Calculated properties

## HfFeIrZn (#216), using the TiFeIrZn cell parameters
r²SCAN results
remark: doubtful: the run may have ended in a false, metastable or unconverged electronic or spin state
frequency of the lowest Γ-point optical mode (negative values denote imaginary frequencies): -159.3 1/cm

## cooperite (platinous sulfide), -1.5% uniaxial strain parallel to [100]
WC results
remark: without LO-TO splitting
top zone-centre optical mode: 473 1/cm

## SnPtS2Se2 (#5)
HSE results
calculated Eg^dir: 0.864 eV

## InSnSb (#156), -0.75% uniaxial strain parallel to [0001]
OFR2 results
remark: doubtful
Fermi-surface average of vF: 8.484 10⁵ m/s

## Rb2TlInBr4 (#10), using the K2TlInBr4 cell parameters
evGW@r2SCAN results
calculated band gap Eg: 4.82 eV

## Li2BaTe2 (P-3m1)
HSE results
calculated band gap Eg: 2.87 eV

## BaCd3Se4 (#194)
MACE-MPA-0 (machine-learned potential) results
cell volume per atom: 26.6 Å^3/atom

## α-NaAlO2 (R-3m)
LAK results
formation energy: -2.84 eV atom⁻¹
observed: NaAlO2 (Pna21): formation enthalpy = -1137.3 kJ/mol (298 K)

## CrMn2Ni (Fm-3m), +3.6% biaxial strain in the (001) plane
PBEsol+DMFT results
long-time d-shell moment in the paramagnet (maximum over sites): 2.039 μ_B
largest instantaneous d-electron local moment: 2.769 μ_B

## RuIn2 (#123)
r²SCAN results
formation energy: -0.16 eV atom⁻¹

## InScB2N4 (#121)
GGA-PBEsol results
bulk modulus B0: 219 GPa

## Zr2Ge (I4/mcm)
PET-OMat-S (machine-learned potential) results
bulk modulus B0: 120 GPa

## TeSbBr (#156), using the TeAsBr cell parameters
HSE06+D3(BJ) results
calculated band gap Eg: 0.25 eV

## YTiRu2 (#123)
HSE results
formation energy: -0.65 eV atom⁻¹

## TiMoTe4 (#59)
LDA results
cell volume per atom: 25.1 Å^3/atom

## HfNb3C4 (#221)
WC results
remark: doubtful: it includes the strain energy of another functional's geometry
formation energy: -0.79 eV atom⁻¹